Computed values

hybrid DFT (HSE06) run on CsBa2NbO5 [I4/mcm, No. 140] finished: calculated electronic band gap = 3.29 eV
DFT (r2SCAN) run on Li2CdCl4 [I-42m, No. 121], treated as non-magnetic finished: theoretical density = 2.57 g cm⁻³
DFT (r2SCAN) run on Sr3YScO6 [R-3c] finished: magnetic moment = 0.00 Bohr magnetons per atom
DFT (r2SCAN) run on SrGaO(BO3) [Pccn, No. 56] finished: E_form = -2.70 eV atom⁻¹